Calculations on the reaction [C4H9S]* + HfCl4 → Cl* + [C4H9S]HfCl3 at a full inhibitor layer of butanethiol (bound by BuSH → C4H9S* + ½ H2; 7.0 per nm²) on clean (111) facet of Rh (0.99 nm² cell, gas at 10 Pa) with transition-state theory on optB88-vdW//r2SCAN+rVV10 (remark: not checked against measurements; an inhibitor lifts off the surface, over an unknown barrier; from a constrained structure, not a true saddle; its electronic state is in doubt; r2SCAN+rVV10's magnetism here may be an artefact; with estimated vibrations) yield an Arrhenius activation energy referenced to the adsorbed state at 250 °C of 3.54 eV, a base-10 logarithm of the unimolecular rate constant from the adsorbed state in s⁻¹ at 250 °C of -21.9 and a log10 of the reactive sticking probability at 250 °C of -35.8.
With rev-vdW-DF2//r2SCAN+rVV10, we obtain for MoO2Cl2 adsorbed on a full inhibitor layer of butanethiol (bound by BuSH → C4H9S* + H*; 4.4 per nm²) on clean (010) surface of orthorhombic NiSi (Pnma, b < a and b < c) (1.13 nm² cell) (remark: not checked against measurements; the slab has a lower form) a molecular adsorption energy, E(surface + molecule) − E(surface) − E(molecule) of -0.72 eV.
With transition-state theory on r2SCAN+rVV10, we obtain for MoF6 adsorbed on a full inhibitor layer of bis(dimethylamino)dimethylsilane (bound by SiMe2(NMe2)2 → SiC6H17N2* + ½ H2; 2.0 per nm²), less one molecule per cell, on clean (110) facet of Mo (1.54 nm² cell) (remark: not checked against measurements; with estimated vibrations) a molecular desorption activation energy from the local Arrhenius slope at 400 °C of 4.94 eV, a log10 of the pre-exponential factor for molecular desorption in s⁻¹ at 400 °C of 16.2, a common logarithm of k_des in s⁻¹ for the molecularly adsorbed species leaving intact at 250 °C of -31.4, a common logarithm of k_des in s⁻¹ for the molecularly adsorbed species leaving intact at 400 °C of -20.8 and a common logarithm of k_des in s⁻¹ for the molecularly adsorbed species leaving intact at 550 °C of -14.1.
Calculations on the reaction Ru(EtCp)2 → C14H17Ru* + H* (by C-H scission; Ru(EtCp)2 = bis(ethylcyclopentadienyl)ruthenium) at a full inhibitor layer of p-toluidine (bound by toluidine → C7H8N* + ½ H2; 1.9 per nm²) on bare Ru(0001) (1.57 nm² cell, gas at 10 Pa) with transition-state theory on r2SCAN+rVV10 (remark: not checked against measurements; with estimated vibrations) yield an Arrhenius activation energy referenced to the adsorbed state at 250 °C of 1.30 eV, a log10 of the pre-exponential factor for the reaction from the adsorbed state in s⁻¹ at 250 °C of 12.8, a base-10 logarithm of the unimolecular rate constant from the adsorbed state in s⁻¹ at 250 °C of 0.3, a log10 of the back-reaction rate constant in s⁻¹ at 250 °C of 8.2 and a log10 of the reactive sticking probability at 250 °C of -10.6.
Calculations on the reaction N-H* + Ru(EtCp)2 → N-Ru(EtCp)* + EtCpH (Ru(EtCp)2 = bis(ethylcyclopentadienyl)ruthenium) at a full inhibitor layer of phenol (bound by phenol → C6H5O* + H*; 1.7 per nm²) on a-Si3N4 with 4.3 NH2/nm² and 4.3 NH/nm² (1.16 nm² cell, gas at 10 Pa) with transition-state theory on r2SCAN+rVV10 (remark: not checked against measurements; its edge-sharing tetrahedra may be unusually reactive; one patch of a glass that a learned potential made; the slab has a lower form; with estimated vibrations) yield a base-10 logarithm of the per-site net rate in s⁻¹ at 150 °C, assuming no competing reactions of -21.0, a base-10 logarithm of the per-site net rate in s⁻¹ at 250 °C, assuming no competing reactions of -17.3 and a base-10 logarithm of the per-site net rate in s⁻¹ at 350 °C, assuming no competing reactions of -14.7.
Calculations on the reaction Y(MeCp)3 → C18H20Y* + H* (by C-H scission, on the surface's metal atoms; Y(MeCp)3 = tris(methylcyclopentadienyl)yttrium) on bare TiN(100) (1.16 nm² cell) with optB88-vdW//r2SCAN+rVV10 (remark: r2SCAN+rVV10 missed its lab check on barriers) yield a ΔE‡ (from the adsorbed state) of 1.11 eV and an ETS relative to the separated reactants of -0.06 eV.
Calculations on bis(1-dimethylamino-2-propoxo)copper adsorbed on a full inhibitor layer of (dimethylamino)trimethylsilane (bound by SiMe3(NMe2) + H* → SiC3H9* + C2H7N; 2.8 per nm²) on non-crystalline SiO2 with 4.1 surface OH groups per square nanometer (1.45 nm² cell) with HSE06-D3(BJ)//r2SCAN+rVV10 (remark: not checked against measurements; crowded by its periodic images; one patch of a glass that a learned potential made; the slab has a lower form) yield a molecular adsorption energy, E(surface + molecule) − E(surface) − E(molecule) of -0.76 eV.
Calculations on the reaction Ru(C6H6)(chd·H)* + H2 → Ru(chd·H)(H2)* + C6H6 (with the co-reactant's H-H bond parted) on amorphous WO3 with 4.1 OH per nm² (a model of tungsten's native oxide), carrying the product of O-H* + Ru(C6H6)(chd) → O-Ru(C6H6)(chd·H)* (1.46 nm² cell, gas at 10 Pa) with transition-state theory on optB88-vdW//r2SCAN+rVV10 (remark: not checked against measurements; a higher saddle may lie on the way; a lower path may exist; an unconfirmed saddle; one patch of a glass that a learned potential made; with estimated vibrations) yield a base-10 logarithm of the per-site net rate in s⁻¹ at 150 °C, assuming no competing reactions of 1.1, a base-10 logarithm of the per-site net rate in s⁻¹ at 250 °C, assuming no competing reactions of 1.7, a base-10 logarithm of the per-site net rate in s⁻¹ at 350 °C, assuming no competing reactions of 2.2 and a base-10 logarithm of the per-site net rate in s⁻¹ at 450 °C, assuming no competing reactions of 2.5.
With rev-vdW-DF2//r2SCAN+rVV10, we obtain for the reaction O-H* + HfCp(NMe2)3 → O-Hf(C5H5)(NMe2)2* + HNMe2 (HfCp(NMe2)3 = (cyclopentadienyl)tris(dimethylamido)hafnium) at a full inhibitor layer of 1,2,4-triazole (bound by triazole + OH* → C2H2N3* + H2O; 4.2 per nm²), less one molecule per cell, on non-crystalline HfO2 with 6.7 surface OH groups per square nanometer (1.19 nm² cell) (remark: not checked against measurements; a surface atom is drawn up, over an unknown barrier; one patch of a glass that a learned potential made) a reaction energy from the separated reactants to the adsorbed products of -0.96 eV and a reaction energy from the separated reactants to the separated products of -0.59 eV.
With transition-state theory on optB88-vdW//r2SCAN+rVV10, we obtain for the reaction O-[C6H11]* + MoCl5 → O-MoCl4* + [C6H11]Cl* at a full inhibitor layer of 3-hexyne (bound by hexyne + H* → C6H11*; 2.8 per nm²) on OH-terminated wz-CoO(0001), 5.7 bridge-bonded OH per nm², a model for cobalt's native oxide (1.40 nm² cell, gas at 10 Pa) (remark: not checked against measurements; a higher saddle may lie on the way; an unconfirmed saddle; other bonds change too; the adsorbed precursor is ionized, so this holds only at about one per cell; this method nearly closes the oxide's gap; with estimated vibrations) a base-10 logarithm of the unimolecular rate constant from the adsorbed state in s⁻¹ at 400 °C of -7.9.
Calculations on the reaction CoCp(CO)2 → Co(CO)2* + C5H5* (CoCp(CO)2 = dicarbonyl(cyclopentadienyl)cobalt) at a full inhibitor layer of aniline (bound by aniline → C6H6N* + ½ H2; 2.0 per nm²), less one molecule per cell, on clean (0001) facet of Co (1.47 nm² cell, gas at 10 Pa) with transition-state theory on optB88-vdW//r2SCAN+rVV10 (remark: not checked against measurements; from a constrained structure, not a true saddle; other bonds change too; the product can fall back, so it assumes a further step that takes 1 s; with estimated vibrations) yield a base-10 logarithm of the per-site net rate in s⁻¹ at 150 °C, assuming no competing reactions of -10.2, a base-10 logarithm of the per-site net rate in s⁻¹ at 250 °C, assuming no competing reactions of -8.2 and a base-10 logarithm of the per-site net rate in s⁻¹ at 350 °C, assuming no competing reactions of -6.8.
With rev-vdW-DF2//r2SCAN+rVV10, we obtain for the reaction MoOF4 → MoOF3* + F* on bare TaN(100) (cubic, distorted) (1.54 nm² cell) (remark: not checked against measurements; its electronic state is in doubt; the ideal slab's distortion is peculiar to this cell) a reaction energy from the separated reactants to the adsorbed products of -6.07 eV.
With r2SCAN+rVV10, we obtain for the reaction Ru(EtCp)2 → C14H17Ru* + H* (by C-H scission; Ru(EtCp)2 = bis(ethylcyclopentadienyl)ruthenium) at a full inhibitor layer of butanethiol (bound by BuSH → C4H9S* + ½ H2; 6.1 per nm²), less one molecule per cell, on clean (110) facet of W (1.48 nm² cell) (remark: not checked against measurements; an unconfirmed saddle; the reference layer relaxed to a lower form) an ETS relative to the separated reactants of 1.01 eV, a ΔE‡ (from the adsorbed state) of 1.60 eV and an ETS(inhibited) − ETS(uninhibited), each at its best site of 5.03 eV.
With transition-state theory on rev-vdW-DF2//r2SCAN+rVV10, we obtain for the reaction MoO2(acac)* + H2 → MoHO2* + Hacac on amorphous MoO3 with 4.1 OH per nm² (a model of molybdenum's native oxide), carrying the product of O-H* + MoO2(acac)2 → O-MoO2(acac)* + Hacac (1.46 nm² cell, gas at 10 Pa) (remark: not checked against measurements; from a constrained structure, not a true saddle; one patch of a glass that a learned potential made; the precursor's own reaction is doubtful; with estimated vibrations) a base-10 logarithm of the per-site net rate in s⁻¹ at 150 °C, assuming no competing reactions of -16.0, a base-10 logarithm of the per-site net rate in s⁻¹ at 250 °C, assuming no competing reactions of -11.4, a base-10 logarithm of the per-site net rate in s⁻¹ at 350 °C, assuming no competing reactions of -8.4 and a base-10 logarithm of the per-site net rate in s⁻¹ at 450 °C, assuming no competing reactions of -6.3.
With transition-state theory on rev-vdW-DF2//r2SCAN+rVV10, we obtain for the reaction C4H7O* + H2O → butanal + OH* at a full inhibitor layer of butanal (bound by butanal → C4H7O* + ½ H2; 5.4 per nm²) on bare Pt(111) (1.67 nm² cell, gas at 10 Pa) (remark: r2SCAN+rVV10 missed its lab check on layers' densities and losses; other bonds change too; the loss may only thin the layer) a base-10 logarithm of the per-site net rate in s⁻¹ at 150 °C, assuming no competing reactions of -17.0, a base-10 logarithm of the per-site net rate in s⁻¹ at 250 °C, assuming no competing reactions of -13.6, a base-10 logarithm of the per-site net rate in s⁻¹ at 350 °C, assuming no competing reactions of -11.3 and a base-10 logarithm of the per-site net rate in s⁻¹ at 450 °C, assuming no competing reactions of -9.6.
With r2SCAN+rVV10, we obtain for the reaction Co(iPr-amd)2 → C16H33CoN4* + H* (by C-H scission; Co(iPr-amd)2 = bis(N,N'-diisopropylacetamidinato)cobalt) on bare Cu(111) (1.48 nm² cell) (remark: this method missed its lab check on barriers) an ETS relative to the separated reactants of -1.16 eV.